First-principles data

Crystal & Method & Result \\
\hline
ferromagnetic Ni(100) with one Ni atom at a depth of 3.4 Å replaced by Sn & rev-vdW-DF2 & Sn height above the topmost atoms of the clean surface -3.38 angstrom; Sn off-centering distance 0.06 angstrom; shortest Sn–Ni distance 2.52 angstrom; Sn Bader charge 0.58 e; slab magnetic moment change -2.7 μB; maximal displacement magnitude among host atoms 0.16 angstrom \\
substitutional Sn at the Ti site 0.2 Å below the Si/Ti-terminated Ti5Si3(0001) surface & rev-vdW-DF2 & Sn height above the topmost atoms of the clean surface 0.02 angstrom; Sn off-centering distance 0.30 angstrom; shortest Sn–Si distance 2.78 angstrom; shortest Sn–Ti distance 2.90 angstrom; Sn Bader charge -0.29 e; maximal displacement magnitude among host atoms 0.35 angstrom \\